DFT results

formula  space group  case  theory  electron-phonon coupling strength λ  mean free path le of conduction electrons at 300 K [nm]
AlB2-type ZrB2  P6/mmm  -1% biaxial strain in the (10-10) plane  DFT (r2SCAN)  0.124  50.05
C15 LaMg2  -  -  DFT (PBEsol)  0.711  2.729